First-principles data

DFT-PBEsol run on Al3Ga2InP6 (R3, No. 146), on the lattice of InGa2Al3As6 finished: bulk modulus B0 = 48 GPa
DFT-PBEsol run on Hf3SnSi (Cmmm) finished: ρ = 11.57 g/cm³, average nearest-neighbor distance ⟨dNN⟩ = 2.726 Å, unit-cell parameter a = 10.33 Å, cell length b = 10.36 Å, lattice constant c = 3.660 Å, average distance from the Hf site to its first coordination shell = 3.048 Å